DFT results

| Compound | Symmetry | Functional | Frequency of the highest optical mode at Γ in the computed cell [cm⁻¹] | ΔE$_{mix}$ vs. I41/amd ZrSiO$_4$ and I41/amd HfSiO$_4$ [meV per atom] |
|---|---|---|---|---|
| HfZrSi$_2$O$_8$ | I$\bar{4}$m2 | DFT (PBE) | 985.5 | 0.150 |